1. Ga2Co4CaSrB2 in #5: PBEsol (remark: doubtful: the cell and its end members may not have kept one structure) mixing energy relative to SrCaCo4Ga4 and SrCaCo4B4 in the F222 structure 107.8 meV atom⁻¹
2. GaCo4CaSrB3 in #5: MACE-MPA-0 (machine-learned potential) (remark: doubtful: the cell and its end members may not have kept one structure) mixing energy relative to SrCaCo4Ga4 and SrCaCo4B4 in the F222 structure 54.53 meV atom⁻¹
3. Ga3Co4CaSrB in #5: PBEsol (remark: doubtful: the cell and its end members may not have kept one structure) mixing energy relative to SrCaCo4Ga4 and SrCaCo4B4 in the F222 structure 14.81 meV atom⁻¹